Calculated properties

Formula & Case & Method & Remark & Result \\
\hline
gaseous GaCl3(thf) & name: trichloro(tetrahydrofuran)gallium & G0W0@ωB97X-D3(BJ)//ωB97X-D3(BJ) & not checked against measurements & binding energy of occupied level 8 (counted from the highest, with levels of like energy grouped) 13.9 eV; binding energy of occupied level 9 (counted from the highest, with levels of like energy grouped) 14.0 eV; binding energy of occupied level 10 (counted from the highest, with levels of like energy grouped) 15.2 eV; binding energy of occupied level 11 (counted from the highest, with levels of like energy grouped) 15.7 eV; binding energy of occupied level 12 (counted from the highest, with levels of like energy grouped) 16.3 eV; binding energy of occupied level 13 (counted from the highest, with levels of like energy grouped) 16.4 eV \\
gaseous AlMe2(NEt2) & name: (diethylamido)dimethylaluminium & G0W0@ωB97X-D3(BJ)//ωB97X-D3(BJ) & not checked against measurements & binding energy of occupied level 8 (counted from the highest, with levels of like energy grouped) 13.8 eV; binding energy of occupied level 9 (counted from the highest, with levels of like energy grouped) 13.9 eV; binding energy of occupied level 10 (counted from the highest, with levels of like energy grouped) 14.5 eV; binding energy of occupied level 11 (counted from the highest, with levels of like energy grouped) 15.8 eV; binding energy of occupied level 12 (counted from the highest, with levels of like energy grouped) 16.5 eV; binding energy of occupied level 13 (counted from the highest, with levels of like energy grouped) 18.8 eV \\
gaseous SnMe3Cl & name: chlorotrimethyltin & G0W0@ωB97X-D3(BJ)//ωB97X-D3(BJ) & not checked against measurements & binding energy of occupied level 8 (counted from the highest, with levels of like energy grouped) 22.7 eV; binding energy of occupied level 9 (counted from the highest, with levels of like energy grouped) 23.9 eV \\
gaseous SbCl2(NHMe) & name: dichloro(methylamido)antimony & G0W0@ωB97X-D3(BJ)//ωB97X-D3(BJ) & not checked against measurements & binding energy of occupied level 8 (counted from the highest, with levels of like energy grouped) 14.8 eV; binding energy of occupied level 9 (counted from the highest, with levels of like energy grouped) 15.2 eV; binding energy of occupied level 10 (counted from the highest, with levels of like energy grouped) 16.3 eV; binding energy of occupied level 11 (counted from the highest, with levels of like energy grouped) 18.3 eV; binding energy of occupied level 12 (counted from the highest, with levels of like energy grouped) 22.1 eV; binding energy of occupied level 13 (counted from the highest, with levels of like energy grouped) 24.5 eV \\
gaseous Mg(NMe2)2 & name: bis(dimethylamido)magnesium & G0W0@ωB97X-D3(BJ)//ωB97X-D3(BJ) & not checked against measurements & binding energy of occupied level 8 (counted from the highest, with levels of like energy grouped) 15.4 eV; binding energy of occupied level 9 (counted from the highest, with levels of like energy grouped) 19.5 eV; binding energy of occupied level 10 (counted from the highest, with levels of like energy grouped) 22.4 eV; binding energy of occupied level 11 (counted from the highest, with levels of like energy grouped) 26.6 eV \\
gaseous AlMe2(SiMe3) & name: dimethyl(trimethylsilyl)aluminium & G0W0@ωB97X-D3(BJ)//ωB97X-D3(BJ) & not checked against measurements & binding energy of occupied level 8 (counted from the highest, with levels of like energy grouped) 14.5 eV; binding energy of occupied level 9 (counted from the highest, with levels of like energy grouped) 15.5 eV; binding energy of occupied level 10 (counted from the highest, with levels of like energy grouped) 21.8 eV; binding energy of occupied level 11 (counted from the highest, with levels of like energy grouped) 22.7 eV \\
gaseous SnCl3(NMe2) & name: trichloro(dimethylamido)tin & G0W0@ωB97X-D3(BJ)//ωB97X-D3(BJ) & not checked against measurements & binding energy of occupied level 8 (counted from the highest, with levels of like energy grouped) 13.8 eV; binding energy of occupied level 9 (counted from the highest, with levels of like energy grouped) 14.5 eV; binding energy of occupied level 10 (counted from the highest, with levels of like energy grouped) 15.8 eV; binding energy of occupied level 11 (counted from the highest, with levels of like energy grouped) 15.9 eV; binding energy of occupied level 12 (counted from the highest, with levels of like energy grouped) 16.1 eV; binding energy of occupied level 13 (counted from the highest, with levels of like energy grouped) 17.5 eV \\
gaseous Sn(O)Me2 & name: dimethyloxotin & G0W0@ωB97X-D3(BJ)//ωB97X-D3(BJ) & not checked against measurements & binding energy of occupied level 8 (counted from the highest, with levels of like energy grouped) 25.8 eV \\
gaseous Se(NH2)2 & name: diamidoselenium & G0W0@ωB97X-D3(BJ)//ωB97X-D3(BJ) & not checked against measurements & binding energy of occupied level 8 (counted from the highest, with levels of like energy grouped) 21.0 eV; binding energy of occupied level 9 (counted from the highest, with levels of like energy grouped) 26.9 eV; binding energy of occupied level 10 (counted from the highest, with levels of like energy grouped) 28.0 eV \\
gaseous Zn(NEt2)2 & name: bis(diethylamido)zinc & G0W0@ωB97X-D3(BJ)//ωB97X-D3(BJ) & not checked against measurements & binding energy of occupied level 8 (counted from the highest, with levels of like energy grouped) 13.5 eV; binding energy of occupied level 9 (counted from the highest, with levels of like energy grouped) 13.8 eV; binding energy of occupied level 10 (counted from the highest, with levels of like energy grouped) 14.4 eV; binding energy of occupied level 11 (counted from the highest, with levels of like energy grouped) 14.5 eV; binding energy of occupied level 12 (counted from the highest, with levels of like energy grouped) 15.1 eV; binding energy of occupied level 13 (counted from the highest, with levels of like energy grouped) 15.1 eV \\
gaseous Sb(tBu)Cl2 & name: (tert-butyl)dichloroantimony & G0W0@ωB97X-D3(BJ)//ωB97X-D3(BJ) & not checked against measurements & binding energy of occupied level 8 (counted from the highest, with levels of like energy grouped) 13.3 eV; binding energy of occupied level 9 (counted from the highest, with levels of like energy grouped) 13.5 eV; binding energy of occupied level 10 (counted from the highest, with levels of like energy grouped) 14.2 eV; binding energy of occupied level 11 (counted from the highest, with levels of like energy grouped) 15.5 eV; binding energy of occupied level 12 (counted from the highest, with levels of like energy grouped) 15.6 eV; binding energy of occupied level 13 (counted from the highest, with levels of like energy grouped) 17.4 eV \\
gaseous GaCl2(OH) & name: dichloro(hydroxo)gallium & G0W0@ωB97X-D3(BJ)//ωB97X-D3(BJ) & not checked against measurements & binding energy of occupied level 8 (counted from the highest, with levels of like energy grouped) 17.7 eV; binding energy of occupied level 9 (counted from the highest, with levels of like energy grouped) 25.1 eV; binding energy of occupied level 10 (counted from the highest, with levels of like energy grouped) 25.5 eV; binding energy of occupied level 11 (counted from the highest, with levels of like energy grouped) 28.1 eV; binding energy of occupied level 12 (counted from the highest, with levels of like energy grouped) 28.1 eV; binding energy of occupied level 13 (counted from the highest, with levels of like energy grouped) 31.5 eV \\
gaseous GeH3(CF3) & name: (trifluoromethyl)germane & G0W0@ωB97X-D3(BJ)//ωB97X-D3(BJ) & not checked against measurements & binding energy of occupied level 8 (counted from the highest, with levels of like energy grouped) 20.5 eV; binding energy of occupied level 9 (counted from the highest, with levels of like energy grouped) 23.4 eV; binding energy of occupied level 10 (counted from the highest, with levels of like energy grouped) 38.0 eV; binding energy of occupied level 11 (counted from the highest, with levels of like energy grouped) 40.6 eV \\